α-cristobalite SiO2(101) with 4.9 single silanols per nm², etch step (*O)2(*S)SiF + HF(g) + NH3(g) → (*O)(*S)SiF2 + *OH + NH3(g) (HF breaking the Si-O back bond, with NH3 as the proton's relay; S in place of one of the site's O neighbours), 1.63 nm² cell / r²SCAN+rVV10 (remark: not checked against measurements; a proton is already shared or passed in the adsorbed state) / ΔE$_{co}$-ads of the two molecules prior to reaction (negative means binding): -1.75 eV
amorphous Si$_{3}$N$_{4}$ surface terminated with 4.3 NH$_{2}$ and 4.3 NH per nm², etch step (*N)2(*NH)Si(NH2) + HF(g) + NH3(g) → (*N)2SiF(NH2)···*NH2 + NH3(g) (HF adding across the Si-N back bond (to *NH), with NH3 as the proton's relay), at the Si (initially N 1.71/1.71/1.81/1.85 Å), 1.16 nm² cell area / HSE06-D3(BJ)//r²SCAN+rVV10 (remark: not checked against measurements; a proton is already shared or passed in the adsorbed state; one patch of a glass that a learned potential made; one site of one small amorphous model; the surface is metastable, as it has a lower form) / pre-reaction coadsorption energy of the two molecules (negative values indicate binding): -1.52 eV